Simulation summary

Formula; Space group; Theory; Calculated band gap [eV]
SiS2; P3221; LDA; 2.07